* Ca$_{2}$Pt$_{5}$AuAl$_{4}$ in Cmmm, orthorhombic, uniaxial strain ε = +1.5% along [001]: WC volume 18.0 Å³/atom
* Au$_{2}$Cu$_{3}$ in I4/mmm, tetragonal, at a pressure of 3 GPa: PBEsol near-Fermi-level density of states (DOS, window half-width ≈ 0.2 eV) 0.289 states/eV per atom
* ZnAlSbS in R3m, rhombohedral: r2SCAN (remark: doubtful: the gap is so narrow that the bands may be inverted) conduction-band effective mass 0.16 m₀
* BaSrI$_{4}$ in R-3m, rhombohedral: SevenNet-l3i5 (machine-learned potential) maximum zone-centre phonon frequency ω$_{max}$ of the modelled cell 80.53 cm-1